Relaxed structures from a DFT study of the gas-phase oxidative addition Ir(hfac)(CO)2 + NH3 → IrH(hfac)(NH2)(CO)2; hfac: hexafluoroacetylacetonate

They can include metastable forms and fragments. Learned potentials proposed many of the starting structures.

A free molecule (7 C, 6 F, 4 H, 1 Ir, 1 N and 4 O atoms, singlet), relaxed in ωB97X-D3(BJ):
23
pbc="F F F"
Ir -1.151 -0.29 1.397
C -1.21 -2.226 1.587
O -1.255 -3.349 1.739
C -2.971 -0.046 1.675
O -4.077 0.145 1.857
H -0.974 -0.162 2.949
N -0.85 1.7 1.178
H -0.852 2.215 2.052
H -1.551 2.14 0.589
O -1.245 -0.261 -0.769
C -0.241 -0.039 -1.486
C 1.107 0.067 -1.114
H 1.84 0.281 -1.888
C 1.563 -0.12 0.191
O 0.919 -0.383 1.243
C 3.085 -0.052 0.459
F 3.523 -1.245 0.895
F 3.79 0.268 -0.637
F 3.347 0.862 1.401
C -0.605 0.097 -2.985
F -1.095 -1.068 -3.439
F -1.544 1.039 -3.147
F 0.448 0.427 -3.748
